Simulation summary

We ran r2SCAN+D3(BJ)-ATM on Sr₂Pd₃(110) (Cmce) (t_film = 7.2 Å) and found that its specific surface energy is 1.19 J m⁻².

We ran HSE06 on AuCu₆Sn₅ (P6̄m2) and found that its density of states N(E) averaged over approximately E_F ± 0.4 eV is 0.303 states/eV per atom.